First-principles data

α-cristobalite SiO2(101) with 4.9 single silanols per nm², band of the antisymmetric C-H stretch of CH2 bonded to C and O (the lower in wavenumber of 2 such; one mode per cell) at the reacting site after the step O-HfCl3* + glycol → O-HfCl2(OCH2CH2OH)* + HCl (earlier: HfCl4 binds at O-H and loses Cl as HCl), 1.6 nm² cell
functional: DFT (PBEsol)
remark: not checked against measurements; another conformer than in r2SCAN+rVV10; the product may have lower forms
IR intensity per cell with the field normal to the surface: 81 km/mol

β-Si$_{3}$N$_{4}$(0001) surface terminated with 6.0 NH$_{2}$ and 6.0 NH per nm², band of the antisymmetric N-H stretch of weakly hydrogen-bonded NH2 bonded to Si (one mode per cell) at the reacting site before the step N-H* + SiHCl3 → N-SiHCl2* + HCl, 1.5 nm² cell
functional: DFT (PBEsol)
remark: not checked against measurements
IR intensity per cell with the field normal to the surface: 7.7 km/mol

hydroxylated ($\bar{1}$11) surface of monoclinic HfO$_{2}$ with 2.3 terminal OH/nm² and 2.3 bridging OH/nm², band of the antisymmetric Ga-C stretch of CH2 bonded to C and Ga (one mode per cell) at the reacting site after the step O-H* + GaEt3 → O-GaEt2* + C2H6, 1.3 nm² cell
functional: DFT (PBEsol)
remark: not checked against measurements; the product may have lower forms; rough, from few k-points
infrared intensity per cell, sum of the two in-plane polarizations: 62 km/mol

adsorbate-free Si(001)-(2x1), band of the umbrella of CH3 bonded to Si (one mode per cell) at the reacting site after the step SiH3CH3(g) → SiH2CH3* + H* (at the two atoms of one dimer (bare Si and bare Ge)), 2.4 nm² cell
functional: DFT (PBEsol)
remark: not checked against measurements; the product may have lower forms
IR intensity per cell with the field normal to the surface: 0.4 km/mol

amorphous InGaZnO4 with 6.9 OH per nm², band of the bend of OH bonded to Ga and In (mixed with the antisymmetric W-F stretch of F bonded to W; the 4th highest in wavenumber of 4 such; one mode per cell) at the reacting site before the step O-H* + O-WF5* → (O)2WF4* + HF (earlier: WF6 binds at O-H and loses F as HF), 1.2 nm² cell
functional: rev-vdW-DF2
remark: not checked against measurements; one small patch, and a learned potential made the glass
IR intensity per cell with the field normal to the surface: 4.2 km/mol

Ru(0001) with no preadsorbed species, band of the Si-C stretch of CH3 bonded to Si (one mode per cell) at the reacting site before the step Cl* + SiMe3* → SiMe3Cl (earlier: SiMe3Cl dissociates at its bond to Cl), 1.0 nm² cell
functional: rev-vdW-DF2
remark: not checked against measurements
IR intensity per cell with the field normal to the surface: 1.7 km/mol

bare GaN(10$\bar{1}$0), band of the antisymmetric Ga-N stretch of N bonded to three Ga and Hf (the 2nd highest in wavenumber of 3 such; 2 modes per cell) at the reacting site after the step Hf(NMe2)4 → Hf(NMe2)3* + NMe2*, 1.0 nm² cell
functional: r²SCAN+rVV10
remark: not checked against measurements; the product may have lower forms
IR intensity per cell with the field normal to the surface: 7.1 km/mol

Mo(110) with no preadsorbed species, band of the Pt-C stretch of CH3 bonded to Pt (mixed with the Pt-C stretch of CH3 bonded to two Mo and Pt; one mode per cell) at the reacting site after the step Pt(MeCp)Me3 → Pt(MeCp)Me2* + Me*, 1.1 nm² cell
functional: rev-vdW-DF2
remark: not checked against measurements; other bonds also changed, which the equation doesn't show; the product may have lower forms
IR intensity per cell with the field normal to the surface: 1.4 km/mol

bare monoclinic WO3(001), band of the W-O stretch of O bonded to Mo and W (mixed with the Mo-O stretch of O bonded to Mo and W; Mo-Cl stretch of Cl bonded to Mo; one mode per cell) at the reacting site after the step MoO2Cl2 → MoO2Cl* + Cl*, 1.1 nm² cell
functional: DFT (PBEsol)
remark: not checked against measurements; the product may have lower forms; less sure, as it couples to atoms that were held
IR intensity per cell with the field normal to the surface: 26 km/mol

hydrogen-terminated Si-face 4H-SiC(0001) surface (one H on each surface Si), band of the umbrella of CH3 bonded to N (mixed with the antisymmetric deformation of CH3 bonded to N; 6 modes per cell) at the reacting site after the step Si-H* + Hf(NMe2)4 → Si-Hf(NMe2)3* + HNMe2, 1.0 nm² cell
functional: rev-vdW-DF2
remark: not checked against measurements; the product may have lower forms
IR intensity per cell with the field normal to the surface: 0.0 km/mol

hydroxylated alpha-Al$_{2}$O$_{3}$ (0001) carrying 15.3 × 10¹⁴ bridging OH/cm², band of the symmetric Hf-O stretch of O bonded to two Al and Hf (mixed with the skeletal bend at Al bonded to six O; bend of OH bonded to two Al and Hf; one mode per cell) at the reacting site before the step O-H* + (O)2HfCl2* → (O)3HfCl* + HCl (earlier: HfCl4 binds at O-H and loses Cl as HCl, then the grafted group loses Cl as HCl to another O-H), 1.4 nm² cell
functional: r²SCAN+rVV10
remark: not checked against measurements
IR intensity per cell with the field normal to the surface: 43 km/mol

Ir(111), with a quarter layer of O in fcc hollows (2×2), band of the antisymmetric Ru-C stretch of CH bonded to two C and Ru (mixed with the symmetric Ir-C stretch of CH bonded to two C and Ir; skeletal bend at CH bonded to two C and Ru; 2 modes per cell) at the reacting site after the step RuCp2 → Ru(C5H5)* + C5H5*, 1.0 nm² cell
functional: DFT (PBEsol)
remark: not checked against measurements; the product may have lower forms
IR intensity per cell with the field normal to the surface: 1.1 km/mol